compound	space group	case	functional	lattice thermal conductivity along c at 300 K by the Boltzmann equation in r2SCAN [W/(m K)]
KSrTiTaO$_6$	F$\bar{4}$3m	temperature: 300, grain: 20	DFT-r2SCAN	3.02
Nd₂O₅PdPt	P4₁, No. 76	temperature: 300	DFT-r2SCAN	6.67